DFT results

Task: estimate the r2SCAN+U result for monoclinic HgPuRuO6 (C2/c, #15).
Answer: formation energy -1.66 eV/atom

Task: estimate the DFT (r2SCAN) result for Ir6CuGa5 (Cmmm).
Answer: plasma frequency 5.19 eV, rms Fermi velocity 8.47 ×10⁵ m/s, resistivity times mean free path 16.1 ×10⁻¹⁶ Ω m², lowest plasma frequency 4.80 eV, highest plasma frequency 5.49 eV and resistivity times mean free path along best axis 14.7 ×10⁻¹⁶ Ω m²

Task: estimate the r2SCAN+rVV10 result for triclinic C10H12S4 (P-1, #2).
Answer: shear modulus 6.6 GPa, Young's modulus 17.0 GPa, Poisson ratio 0.28, density 1.58 g/cm³, hydrostatic bulk modulus 11.6 GPa and universal anisotropy index 11

Task: estimate the DFT (r2SCAN) result for hexagonal Pd6Zn2Si (P-62m, #189).
Answer: bulk modulus 163 GPa

Task: estimate the DFT (r2SCAN) result for tetragonal Zr6CoCu (I4/mmm, #139) (remark: metallic, and in good metals electrons carry most of the heat).
Answer: bulk over shear modulus 2.13, longitudinal sound speed 4.98 km/s, transverse sound speed 2.67 km/s, mean sound speed 2.99 km/s, Debye temperature 327 K and minimum lattice thermal conductivity 0.78 W/(m K)

Task: estimate the DFT (r2SCAN) result for monoclinic Na3HoSc2Se6 (C2/m, #12).
Answer: hole mass (along b) 0.46 m_e, hole mass (along a) 0.46 m_e and hole mass (normal to the ab plane) 4.2 m_e

Task: estimate the DFT (r2SCAN) result for Hf4AlGeC2 (P-6m2).
Answer: states at the Fermi level per eV per atom of its element (Hf 5d) 0.52, states at the Fermi level per eV per atom of its element (Al 3p) 0.16, states at the Fermi level per eV per atom of its element (Ge 4s) 0.021, states at the Fermi level per eV per atom of its element (Ge 4p) 0.27 and states at the Fermi level per eV per atom of its element (C 2p) 0.050

Q: What does DFT (r2SCAN) give for hexagonal Mg2Ni3Ir (P63/mmc, #194)?
A: The sizes of spin moments (with spin-orbit coupling, Ni) is 0.44 μB, the sizes of spin moments (with spin-orbit coupling, Ir) is 0.26 μB and the net spin moment (with spin-orbit coupling) is 1.43 μB per formula unit.

Task: estimate the DFT (r2SCAN) result for orthorhombic W2RhB2 (Immm, #71).
Answer: bulk modulus 339 GPa

Q: What does DFT (r2SCAN) give for monoclinic Tl4NpF10 (C2/m, #12)?
A: The sizes of spin moments (with spin-orbit coupling, Np) is 2.21 μB.

Q: What does DFT (r2SCAN) give for tetragonal Ca2Rh3PtSn4 (P-4m2, #115)?
A: The states at the Fermi level is 0.60 per eV per atom.

Task: estimate the r2SCAN+U result for monoclinic NaCr2MoF8 (C2/m, #12).
Answer: largest spin moment within a sphere 3.06 μB

Task: estimate the DFT (r2SCAN) result for ZrCuAuIn (F-43m).
Answer: interband ε2 (0.5 eV) 1.4, interband ε2 (0.75 eV) 13, interband ε2 (1 eV) 13, interband ε2 (1.25 eV) 17, interband ε2 (1.5 eV) 21 and interband ε2 (2 eV) 15

Q: What does DFT (r2SCAN) give for monoclinic Pd8Al2Sn (C2/m, #12)?
A: The interband ε2 (0.5 eV) is 66, the interband ε2 (0.75 eV) is 41, the interband ε2 (1 eV) is 27, the interband ε2 (1.25 eV) is 22, the interband ε2 (1.5 eV) is 18 and the interband ε2 (2 eV) is 15.

Task: estimate the r2SCAN+rVV10 result for Ba3GeN (C2/m).
Answer: shear modulus 8.1 GPa, Young's modulus 22.1 GPa, Poisson ratio 0.36, density 5.03 g/cm³, hydrostatic bulk modulus 23.8 GPa and universal anisotropy index 6.9

Task: estimate the DFT (r2SCAN) result for rhombohedral La3Pt8Zn (R3m, #160).
Answer: mean Bader charge (La) 1.61 e, mean Bader charge (Pt) -0.64 e and mean Bader charge (Zn) 0.32 e

Q: What does DFT (r2SCAN) give for monoclinic BaPdO3 (C2/m, #12)?
A: The mean electron effective mass is 1.60 m_e.

Task: estimate the r2SCAN+rVV10 result for Tl4SeCl2 (I-42d).
Answer: quadrupole coupling size (Cl) 2.37 MHz and highest NQR line (Cl) 1.27 MHz

Task: estimate the DFT (r2SCAN) result for monoclinic NiPd2 (C2/m, #12).
Answer: mean Bader charge (Ni) 0.35 e and mean Bader charge (Pd) -0.17 e

Q: What does r2SCAN+U+rVV10 shifted to the HSE06 gap give for monoclinic ordered TiI1.5Br1.5 (Pm, #6)?
A: The refractive index at 589 nm (at 17° from a) is 2.24, the refractive index at 589 nm (at 46° from c) is 2.40 and the refractive index at 589 nm (along b) is 2.55.

Q: What does r2SCAN+rVV10 give for triclinic C10H9ClO2 (P-1, #2)?
A: The electrons per atom (filled shells, C 2p) is 2.7, the band centre from the valence band top (filled shells, C 2p) is -4.75 eV, the electrons per atom (filled shells, H 1s) is 0.6, the band centre from the valence band top (filled shells, H 1s) is -5.45 eV, the electrons per atom (filled shells, O 2p) is 4.6 and the band centre from the valence band top (filled shells, O 2p) is -4.39 eV.

Task: estimate the DFT (r2SCAN) result for tetragonal Rb2In7Bi (P-4m2, #115).
Answer: field gradient Vzz (Rb) -0.98 ×10²¹ V/m², field gradient's asymmetry (Rb) 0.67, quadrupole coupling size (Rb) 3.16 MHz, highest NQR line (Rb) 1.69 MHz, field gradient Vzz (Bi) -40.2 ×10²¹ V/m² and field gradient's asymmetry (Bi) 0.00

Q: What does DFT (r2SCAN) give for monoclinic Mn2PdAu2 (C2/m, #12)?
A: The electrons per atom (filled shells, Mn 3d) is 5.4, the band centre from the Fermi level (filled shells, Mn 3d) is -3.64 eV, the electrons per atom (filled shells, Pd 4d) is 9.5, the band centre from the Fermi level (filled shells, Pd 4d) is -3.10 eV, the electrons per atom (filled shells, Au 5d) is 9.7 and the band centre from the Fermi level (filled shells, Au 5d) is -5.11 eV.

Task: estimate the DFT (r2SCAN) result for monoclinic Sr2YZrO6 (P21/c, #14).
Answer: mean Bader basin volume (Sr) 16.8 Å³, mean Bader basin volume (Y) 12.1 Å³, mean Bader basin volume (Zr) 10.0 Å³ and mean Bader basin volume (O) 15.4 Å³

Task: estimate the DFT (r2SCAN) result for Ta4V2C3S3 (C2/c).
Answer: states at Fermi level with spin-orbit coupling 0.38 per eV per atom and cohesive energy with spin-orbit coupling 6.76 eV/atom

Task: estimate the r2SCAN+rVV10 result for RbBiMnTe3 (P21/m).
Answer: hole mass (along b) 0.52 m_e, hole mass (at 9° from the normal to the bc plane) 2.5 m_e and hole mass (at 9° from c) 6.1 m_e

Q: What does r2SCAN+rVV10 shifted to the HSE06 gap give for orthorhombic FrGeH3 (Pmn21, #31)?
A: The calculated onset above band gap is 0.09 eV, the onset of direct absorption at 10 per μm is 3.57 eV, the direct absorption at 589 nm is 0.00 per μm and the efficiency of an ideal solar cell 0.5 μm thick by direct absorption is 8.4 %.

Task: estimate the DFT (r2SCAN) result for tetragonal YCo2Al2B (P4/mmm, #123).
Answer: elastic constant (C11) 305 GPa, elastic constant (C12) 46.8 GPa, elastic constant (C13) 69.2 GPa, elastic constant (C33) 247 GPa, elastic constant (C44) 92.9 GPa and elastic constant (C66) 75.4 GPa

Q: What does DFT (r2SCAN) give for tetragonal NiPd4Ag (P4/mmm, #123)?
A: The interband ε2 (0.5 eV) is 88, the interband ε2 (0.75 eV) is 57, the interband ε2 (1 eV) is 43, the interband ε2 (1.25 eV) is 30, the interband ε2 (1.5 eV) is 25 and the interband ε2 (2 eV) is 16.

Q: What does DFT (r2SCAN) give for tetragonal CeYS2F2 (P4mm, #99)?
A: The colour CIELAB (L*) is 51, the colour CIELAB (a*) is 0.00, the colour CIELAB (b*) is -4 and the colour CIELAB (C*) is 4.

Task: estimate the DFT (r2SCAN) result for monoclinic potassium indium diphosphate (KInP2O7) (P21/c, #14).
Answer: electrons per atom (filled shells, P 3p) 1.1, band centre from the valence band top (filled shells, P 3p) -5.04 eV, electrons per atom (filled shells, O 2p) 5.0 and band centre from the valence band top (filled shells, O 2p) -2.63 eV

Q: What does DFT (r2SCAN) give for tetragonal La2Pt3AuGa4 (P-4m2, #115)?
A: The interband ε2 (0.5 eV) is 97, the interband ε2 (0.75 eV) is 56, the interband ε2 (1 eV) is 38, the interband ε2 (1.25 eV) is 27, the interband ε2 (1.5 eV) is 18 and the interband ε2 (2 eV) is 12.